{"formula": "AgCu", "sg": "P4/mmm", "case": "(110) surface, 4.1 Å film", "xc": "r2SCAN", "specific surface energy [J m-2]": 1.24}
{"formula": "hexagonal EuCdSn(10-10) surface", "sg": "P63mc, #186", "case": "16.9 Å slab", "xc": "r2SCAN", "remark": "doubtful: it includes the strain energy of another functional's geometry", "specific surface energy [J m-2]": 1.05}
{"formula": "Ca2Pd2Bi", "sg": "C2/c", "case": "(100) surface, 4.9 Å film", "xc": "MACE-MPA-0 (machine-learned potential)", "specific surface energy [J m-2]": 0.73}
{"formula": "tetragonal SrFeB(100) surface", "sg": "P4/nmm, #129", "case": "9.2 Å slab", "xc": "PET-OMat-S (machine-learned potential)", "specific surface energy [J m-2]": 1.13}
{"formula": "V3Mo3Al", "sg": "P-1", "case": "(001) surface, 11.4 Å film", "xc": "HSE12", "remark": "doubtful: it includes the strain energy of another functional's geometry", "specific surface energy [J m-2]": 2.80}
{"formula": "TiNb3", "sg": "Fm-3m", "case": "(110) surface, 18.4 Å film", "xc": "HSE06", "remark": "doubtful: it includes the strain energy of another functional's geometry", "specific surface energy [J m-2]": 2.12}
{"formula": "cubic Mn2CoSb(110) surface", "sg": "F-43m, #216", "case": "6.3 Å slab", "xc": "vdW-DF-cx", "remark": "doubtful: it includes the strain energy of another functional's geometry", "specific surface energy [J m-2]": 1.84}
{"formula": "tetragonal TaRuAu(110) surface", "sg": "I4mm, #107", "case": "9.3 Å slab", "xc": "HSEsol", "remark": "doubtful: it includes the strain energy of another functional's geometry", "specific surface energy [J m-2]": 2.43}
{"formula": "cubic Mg2AuAg(110) surface", "sg": "Fm-3m, #225", "case": "11.5 Å slab", "xc": "EAM (force field)", "specific surface energy [J m-2]": 0.66}
{"formula": "CaLa2As2", "sg": "P4/mbm", "case": "(100) surface, 12.0 Å film", "xc": "HSE06", "remark": "doubtful: it includes the strain energy of another functional's geometry", "specific surface energy [J m-2]": 1.29}
{"formula": "anti-PbCl2-type Rb2Te(110) surface", "case": "9.4 Å slab", "xc": "PBEsol", "specific surface energy [J m-2]": 0.19}
{"formula": "orthorhombic Mg6Sn5Bi(001) surface", "sg": "Immm, #71", "case": "7.2 Å slab", "xc": "PBEsol", "specific surface energy [J m-2]": 0.59}